compound; symmetry; system; method; result
Mg3In3Si2; Pm; -3.6% biaxial strain in the (001) plane, other dimensions held; GGA-PBE; "mean nearest-neighbour (NN) spacing 2.707 Å; distance from indium to the closest atom in its first coordination shell 2.656 Å; longest In–neighbour distance in the first coordination sphere 3.635 Å"
orthorhombic zinc germanium nitride; Pna21; +1% biaxial strain in the (001) plane, other dimensions held; GGA-PBE; "mean nearest-neighbour (NN) spacing 1.937 Å; distance from nitrogen to the closest atom in its first coordination shell 1.891 Å; longest N–neighbour distance in the first coordination sphere 2.087 Å"
L12 Pt3Ga; Pm-3m; on the lattice of Pt3Al; GGA-PBE; "mean nearest-neighbour (NN) spacing 2.772 Å; mean distance between the gallium site and the 12 closest atoms 2.772 Å"
Ba3Al3SiGe2; R32; +4.5% biaxial strain in the (0001) plane, other dimensions held; GGA-PBE; "mean nearest-neighbour (NN) spacing 2.970 Å; distance from silicon to the closest atom in its first coordination shell 2.594 Å; longest Si–neighbour distance in the first coordination sphere 2.594 Å"
Cd5S4Se; Immm; on the lattice of Sn5S4Se; GGA-PBE; "mean nearest-neighbour (NN) spacing 2.850 Å; mean distance between the cadmium site and the 6 closest atoms 2.946 Å"
Pb2ZrTiO6; P4/mmm; on the lattice of Ba2ZrTiO6; r²SCAN; "mean nearest-neighbour (NN) spacing 2.172 Å; mean distance between the lead site and the 12 closest atoms 2.906 Å"
LiAl; Fd-3m; on the lattice of LiIn; GGA-PBEsol; "mean nearest-neighbour (NN) spacing 2.933 Å; mean distance between the aluminum site and the 8 closest atoms 2.933 Å"
Ba4PbHf5O15; P4/mmm; on the lattice of Ba4PbTi5O15; r²SCAN; "mean nearest-neighbour (NN) spacing 2.155 Å; mean distance between the hafnium site and the 6 closest atoms 1.993 Å"
palladium ditelluride; -; freestanding sheet, +1% biaxial strain in its plane; r²SCAN; "mean nearest-neighbour (NN) spacing 2.617 Å; thickness between the outermost atoms 1.637 Å; distance from tellurium to the closest atom in its first coordination shell 2.617 Å; longest Te–neighbour distance in the first coordination sphere 2.789 Å"
Sc2BiSbSe4Te2; -; sheet, -1% biaxial strain in its plane; GGA-PBEsol; "mean nearest-neighbour (NN) spacing 2.785 Å; thickness between the outermost atoms 6.762 Å; distance from selenium to the closest atom in its first coordination shell 2.616 Å; longest Se–neighbour distance in the first coordination sphere 3.039 Å"
ScB5N6; P-62m; on the lattice of AlB5N6; r2SCAN+D3(BJ); "mean nearest-neighbour (NN) spacing 1.473 Å; mean distance between the scandium site and the 3 closest atoms 1.914 Å"
HfMo3N4; P2/m; +2.25% shear strain between [001] and [010]; r²SCAN; "mean nearest-neighbour (NN) spacing 2.178 Å; distance from molybdenum to the closest atom in its first coordination shell 2.173 Å; longest Mo–neighbour distance in the first coordination sphere 2.231 Å"